rock salt AlN with Zn on 4.17% of the cation sites and Sn on 4.17% of the cation sites, stress-free, one quasi-random Al44Zn2Sn2N48 cell; r2SCAN+rVV10; average Bader charge per Al atom 2.54 e; average Bader charge per Sn atom 2.31 e; average Bader charge per Zn atom 1.21 e; average Bader charge per N atom -2.48 e
Pca2₁ ZrO2 with 12.5% Al on cation sites, compensated by vacancies on 3.12% of O sites, on a (111) polar-phase template at 0% epitaxial strain, in its own energetically favored orientation, one Zr28Al4O62 quasirandom configuration; r2SCAN+rVV10 (remark: the best-oriented polar phase is strongly distorted); average Bader charge per Al atom 2.59 e; average Bader charge per Zr atom 2.68 e; average Bader charge per O atom -1.38 e
rock salt Al0.67Sc0.33N with As on 8.33% of the anion sites, relaxed lattice parameters and positions (zero stress), one Al32Sc16N44As4 SQS, no configurational averaging; r2SCAN+rVV10; average Bader charge per Al atom 2.49 e; average Bader charge per Sc atom 1.88 e; average Bader charge per As atom -2.05 e; average Bader charge per N atom -2.31 e
ZB Al0.67Sc0.33N containing 8.33% zinc and 8.33% titanium (cation basis), relaxed lattice parameters and positions (zero stress), one Al24Sc16Ti4Zn4N48 SQS, no configurational averaging; r2SCAN+rVV10; average Bader charge per Al atom 2.48 e; average Bader charge per Sc atom 1.86 e; average Bader charge per Zn atom 1.05 e; average Bader charge per Ti atom 2.01 e; average Bader charge per N atom -2.12 e
held-flat layered hexagonal AlN with O on the anion sublattice (6.25% of sites) and compensating vacancies on the cation sublattice (2.08% of sites), clamped to the wurtzite phase's (0001) plane at -3% biaxial strain, Al47N45O3 cell; r2SCAN+rVV10; average Bader charge per Al atom 2.53 e; average Bader charge per N atom -2.53 e; average Bader charge per O atom -1.73 e
ZB AlN containing 12.5% beryllium and 12.5% germanium (cation basis), relaxed lattice parameters and positions (zero stress), one Al36Be6Ge6N48 SQS, no configurational averaging; r2SCAN+rVV10; average Bader charge per Al atom 2.49 e; average Bader charge per Ge atom 2.04 e; average Bader charge per Be atom 1.73 e; average Bader charge per N atom -2.34 e
ZB AlN containing 4.17% lithium and 8.33% hafnium (cation basis), relaxed lattice parameters and positions (zero stress), one Al42Hf4Li2N48 SQS, no configurational averaging; r2SCAN+rVV10; average Bader charge per Al atom 2.49 e; average Bader charge per Li atom 0.87 e; average Bader charge per Hf atom 2.29 e; average Bader charge per N atom -2.40 e
AlN with 8.33% cation-site Y doping in the layered-hexagonal (h-BN-type) phase, layers held planar, epitaxially strained to the (0001) plane of the wurtzite phase at +3% biaxial strain, single Al44Y4N48 SQS; r2SCAN+rVV10; average Bader charge per Al atom 2.52 e; average Bader charge per Y atom 1.94 e; average Bader charge per N atom -2.47 e